{"compound": "UFeBa₂O₆", "space_group": "Fm3̄m", "method": "r2SCAN+U", "E_form [eV/atom]": -3.05}
{"compound": "CuEuH₃", "space_group": "Pm3̄m", "method": "r2SCAN", "E_form [eV/atom]": -0.41}
{"compound": "zinc ultraphosphate (ZnP₄O₁₁)", "space_group": "P1̄", "method": "r2SCAN", "E_form [eV/atom]": -2.18}
{"compound": "WNb", "space_group": "Cmmm", "method": "r2SCAN", "E_form [eV/atom]": -0.04}
{"compound": "CoRuO4", "space_group": "Cmmm", "method": "r2SCAN", "E_form [eV/atom]": -1.19}
{"compound": "InCu₂O₄", "space_group": "C2/m", "method": "r2SCAN", "E_form [eV/atom]": -0.89}
{"compound": "Dy₂SbSe", "space_group": "Pmmn", "method": "r2SCAN+rVV10", "E_form [eV/atom]": -1.73}
{"compound": "OsTaSi", "space_group": "P6̄2m", "method": "r2SCAN", "E_form [eV/atom]": -0.58}